## BaZn4Sn12 (Im-3, #204)
DFT (r2SCAN) results
Re ε_r at 633 nm wavelength: -13
ε″(633 nm): 26

## Ba2RhPt (R3m, #160)
r2SCAN+rVV10 results
Re ε_r at 633 nm wavelength: 0.97
ε″(633 nm): 14

## Pd2HfSn (Pmmn, #59)
DFT (r2SCAN) results
Re ε_r at 633 nm wavelength: 4.4
ε″(633 nm): 20

## Sc4C2BiAs (P-6m2, #187)
DFT (r2SCAN) results
Re ε_r at 633 nm wavelength: 7.6
ε″(633 nm): 13